Compound; Symmetry; Case; Theory; Result
Ca₁.₃Ba₀.₇CuO₃; Immm; random solid solution; DFT-r2SCAN; V/N 14.1 Å³/atom
1T-HfSe₂; -; substitutional Sc impurity at the Hf site; DFT-HSE06; "E(0/-) - E_VBM 0.01 eV; E_CBM - E(0/-) 1.16 eV"